ScZrGa2Ge2 [#38], (010) facet, 5.8 Å thin film; PET-OMAD-S (machine-learned potential); surface formation energy: 1.4 J/m²
rhombohedral Bi [#166], (11-20) facet, 11.5 Å thin film; DFT-PBE; surface formation energy: 0.4 J/m² [expt.: Bi (phase not stated): mean surface energy = 0.5 J/m² (513 K)]
Ga3P2As [P3m1], (11-20) surface, 5.8 Å film; DFT-PBE (remark: doubtful: it includes the strain energy of another functional's geometry); surface formation energy: 0.7 J/m²
ordered FeSe0.5Te0.5 [#187], (11-20) facet, 8.0 Å thin film; SevenNet-l3i5 (machine-learned potential); surface formation energy: 0.7 J/m²